Simulation summary

Q: What does r2SCAN meta-GGA give for AlTc on amorphous HfO2 (remark: a learned potential made the glass)?
A: The work function of the parted electrode is 4.18 eV and the unrelaxed work of separation is 2.35 J/m².